r2SCAN+U gives MnMgF4 (space group Cm) a hole eff. mass (9° from c) of 12 mₑ, an effective mass of holes in the b direction of 28 mₑ and a hole effective mass at 9° from the normal to the bc plane of 40 mₑ.